Formula; Space group; System; lab value; Method; Result
NaRa7Pt; I4mm; -; -; DFT (r2SCAN); "density 5.29 g/cm³; energy above competing phases 35 meV/atom; cohesive energy 2.10 eV/atom; states at Fermi level 0.72 per eV per atom"
shandite-type Ni₃Sn₂S₂; R-3m; -; -; DFT (r2SCAN); phonon-limited resistivity at 300 K along the best direction in r2SCAN 29.14 μΩ cm
Na₂S₄O₆·2H₂O; C2; -; -; DFT (r2SCAN); net moment 0.00 μB/atom
C2 N2 Se2 Sr1; C2/c; -; -; hybrid DFT (HSE06); calculated least direct gap 4.46 eV
MgTiIr2; Fm-3m; -; -; DFT (r2SCAN); volume 14.6 Å³/atom
Hf1 Li1 N1 O1; P4/mmm; -; -; hybrid DFT (HSE06); energy of formation -2.22 eV/atom
K3Au3Sb2; R-3m; -; -; r²SCAN+rVV10; "density 6.71 g/cm³; cohesive energy 2.98 eV/atom"
aluminum oxide bromide; Pmmn; gap: HSE06; -; the Bethe-Salpeter equation (on r²SCAN's bands); "binding energy of the lowest singlet exciton by the Bethe-Salpeter equation 0.904 eV; height of the first bright exciton above the lowest singlet 469 meV; total oscillator strength of the first bright exciton 2.69 per nm³; best-polarised oscillator strength of the first bright exciton 8.1 per nm³; height of the lowest singlet exciton above the lowest triplet 156.7 meV"
WBe2; Fd-3m; -; -; DFT (LDA); "depth of absorption at 30.4 nm by TDDFT 23.2 nm; depth of absorption at 58.4 nm by TDDFT 9.0 nm; reflectance at 30.4 nm by TDDFT 0.27 %; reflectance at 58.4 nm by TDDFT 35.1 %"
Fe1 Rb1 S2; Immm; -; -; r²SCAN+rVV10; volume 25.9 Å³/atom
ordered InTeBr₀.₅Cl₀.₅; Pm; -; -; r²SCAN+rVV10; energy of formation -0.76 eV/atom
Ga3 Mg1; Pm-3m; -; -; DFT (r2SCAN); net moment 0.00 μB/atom
titanium azide trichloride; P-1; -; -; r²SCAN+D4; net moment 0.00 μB/atom
B1 yttrium(III) phosphide; -; -; density 4.388 g/cm³ (X-ray), cohesive energy 1051 kJ/mol (heats of formation); r²SCAN+rVV10; "density 4.38 g/cm³; energy above competing phases -271 meV/atom; cohesive energy 5.83 eV/atom; states at Fermi level 0.08 per eV per atom"
ordered Sn₀.₅Ge₀.₅F₂; C2; -; -; optB86b-vdW; calculated band gap 3.62 eV
H1 In1 Pb1 Sr1; P6₃mc; -; -; DFT (r2SCAN); calculated least direct gap 0.13 eV